Simulation summary

HSE06 run on WTa3 [Cmmm] finished: lowest q = 0 optical phonon frequency ν_opt (minus sign if imaginary) = 66.59 cm⁻¹